Computed values

formula & symmetry & case & observed & functional & remark & result \\
\hline
Sr$_2$CdO$_3$ & Immm & constrained to the Ca$_2$CdO$_3$ lattice & - & HSE06 & - & calculated band gap 3.94 eV \\
Al$_4$AsSb$_3$ & P$\bar{4}$m2 & uniaxial strain ε = -1% along [100] & - & RS-DDH & - & calculated band gap 1.34 eV \\
chalcopyrite magnesium silicon phosphide & - & +2% strain along [110], no Poisson relaxation & - & PBEsol & without LO-TO splitting & top zone-centre optical mode 470 1/cm \\
In4Al2NSbAs4 & Pm & +0.5% uniaxial strain along [100] & - & r2SCAN & - & strain energy 0.161 meV/atom; uniaxial stress (tension positive) 0.434 GPa \\
Ba$_4$Li$_3$AgP$_4$ & Imm2 & - & - & PET-OMat-S+D3(BJ) (machine-learned potential) & - & average volume per atom 24.9 Å^3/atom \\
CaY2Ag2Au & I4mm & - & - & HISS & - & DOS near E$_F$ (about ±0.4 eV) 0.530 states/eV per atom \\
GeSiC & P3m1 & at 6 GPa & - & HSE12s+SOC & - & DOS near E$_F$ (about ±0.2 eV) 0.150 states/eV per atom \\
RbKPtH$_2$ & R3m & - & - & r²SCAN+rVV10 & - & conduction-band effective mass 0.71 m_e \\
NaTl4Br3I2 & C2/m & - & - & PET-MAD-S 1.6 (machine-learned potential) & - & formation energy -1.13 eV atom⁻¹ \\
Rb$_2$WOCl$_5$ & I4mm & uniaxial strain ε = +0.75% along [001] & - & MS-PBEl & - & DOS near E$_F$ (about ±0.2 eV) 0.455 states/eV per atom \\
MoGeP & P4/nmm & - & - & PET-MAD-S 1.6 (machine-learned potential) & - & compression modulus 161 GPa \\
alpha-MgH2 & P42/mnm & at 3 GPa & MgH2 (P42/mnm) at ambient pressure: refractive index = 1.95 (at 589 nm, middle principal value) & HSE06+BSE & - & lowest direct exciton binding energy 0.518 eV; optical gap (lowest bright exciton) 5.578 eV; BSE refractive index at 589 nm 2.207 \\
Y2RuNi3 & R-3m & - & - & HISS+SOC & - & DOS near E$_F$ (about ±0.2 eV) 0.634 states/eV per atom \\
Bi2ScAlO6 & R3 & - & - & WC & - & ΔH$_{mix}$ relative to BiAlO$_3$ (R3c) and BiScO$_3$ (R3c) 6.356 meV/atom \\
Sc$_6$PdAuIn$_4$ & I4/mmm & - & - & r2SCAN & - & average volume per atom 21.2 Å^3/atom \\
ZrPd$_2$Zn$_3$ & P4mm & - & - & MACE-MPA-0 (machine-learned potential) & - & elastic stiffness constant C$_{44}$ 55.72 GPa; Poisson's ratio (Voigt–Reuss–Hill average) 0.375 \\
BaLa$_2$ZnSe$_5$ & I4/mcm & constrained to the BaLa$_2$ZnS$_5$ lattice & - & r2SCAN & - & mean NN distance 2.644 angstrom; mean distance between the Se site and its first-shell neighbors 2.683 angstrom \\
Mn$_2$N (dimanganese nitride) & P6$_3$/mmc & - & - & HSE06 & - & minimum optical phonon frequency ω$_{min}$ at the Γ point (imaginary modes negative) 168.7 1/cm \\
CsEuS$_2$ & P6$_3$/mmc & - & - & PBEsol+SOC & - & DOS near E$_F$ (about ±0.2 eV) 1.040 states/eV per atom; maximum atom-resolved spin moment 6.160 μB; highest atom-resolved orbital moment m$_L$ in absolute value 0.853 μB \\
CdHg2Te2Se & Cmc21 & - & - & PBEsol & - & Debye temperature from elastic constants 144.4 K \\
AuSnAs & R3m & - & - & r2SCAN & doubtful & low-frequency dielectric constant 12.9 \\
MgCd$_3$STe$_3$ & P3m1 & - & - & r2SCAN & - & directionally averaged hole effective mass (harmonic mean) 0.311 m_e \\
CdHg$_3$O$_4$ & Pm & ε$_{biax}$ = +2% in the (010) plane & - & HSE06+D3(BJ) & - & calculated band gap 1.35 eV \\
Cd3Hg2S4Te & Imm2 & - & - & PET-MAD-S 1.6 (machine-learned potential) & without LO-TO splitting & top zone-centre optical mode 265 1/cm \\